According to DFT-r2SCAN, Au3Zn8 intermetallic (space group C2/m) has a states at Fermi level with spin-orbit coupling of 0.17 per eV per atom. According to DFT-r2SCAN, Eu2ZnCoO2S2 (space group P3m1) has a volume of 17.8 Å³ per atom. According to DFT-r2SCAN, YGa2Sn (space group P4/mmm) has a mean interband ε2 from 800 to 2500 nm of 41. At the DFT-r2SCAN level, lanthanum iridium germanide (La4Ir4Ge3) (space group C2/c) shows a formation energy of -0.93 eV per atom. According to DFT-r2SCAN, YNiGaAl3 (space group Cmcm) has a unscreened plasma energy of free electrons of 4.38 eV, a least unscreened plasma energy over polarisations of 2.97 eV, a lowest plasmon of 15.15 eV, a plasmonic quality −ε1/ε2 at 633 nm of 0.04, a sunlight absorbed by an opaque piece of 39 % and a daylight through a 10 nm film of 19 %. At the r²SCAN shifted to the HSE06 gap level, cesium technetium oxide (CsTcO4) (space group Pnma) shows an onset of direct absorption at 1 per μm of 5.13 eV, a calculated onset above band gap of 0.04 eV, an onset of direct absorption at 10 per μm of 5.21 eV, a direct absorption at 589 nm of 0.00 per μm and an efficiency of an ideal solar cell 0.5 μm thick by direct absorption of 0.0 %. According to DFT-r2SCAN, Sc11Al2Ge8 (space group I4/mmm) has a formation energy of -0.88 eV per atom. At the DFT-r2SCAN level, EuCdPb (space group P63mc) shows a colour CIELAB (L*) of 83, a colour CIELAB (a*) of -3, a colour CIELAB (b*) of 2 and a colour CIELAB (C*) of 4. At the DFT-r2SCAN level, olivine-type Na2BeF4 shows a mean Bader basin volume (Na) of 8.3 Å³, a mean Bader basin volume (Be) of 1.3 Å³ and a mean Bader basin volume (F) of 16.7 Å³. According to DFT-r2SCAN, La2Rh5Ga4 (space group Fmmm) has a states at the Fermi level of 0.41 per eV per atom. According to r²SCAN+rVV10 shifted to the HSE06 gap, C13H16O4 (space group P21) has an onset of direct absorption at 1 per μm of 5.60 eV, a calculated onset above band gap of 0.07 eV, an onset of direct absorption at 10 per μm of 5.67 eV, a direct absorption at 589 nm of 0.00 per μm and an efficiency of an ideal solar cell 0.5 μm thick by direct absorption of 0.0 %. At the DFT-r2SCAN level, strontium lanthanum germanide (SrLaGe3) (space group Cmcm) shows a states at the Fermi level per eV per atom of its element (Sr 4d) of 0.44, a states at the Fermi level per eV per atom of its element (La 5d) of 0.57, a states at the Fermi level per eV per atom of its element (La 4f) of 0.16, a states at the Fermi level per eV per atom of its element (Ge 4s) of 0.065 and a states at the Fermi level per eV per atom of its element (Ge 4p) of 0.29. According to r²SCAN+U, Cs2UOBr5 (space group I4mm) has a magnetic moment of 0.00 μB per atom. At the DFT-HSE06 level, sodium cobalt oxide (Na3CoO4) (space group Fmm2) shows a calculated least direct gap of 2.41 eV. According to DFT-r2SCAN, calcium chromium oxide (CaCr2O7) (space group P21) has a nearest neighbours (Cr–O) of 1.57 Å and a nearest neighbours (Ca–O) of 2.28 Å. According to DFT-HSE06, europium yttrium selenide (EuY2Se3) (space group P-3m1) has a calculated band gap of 0.00 eV.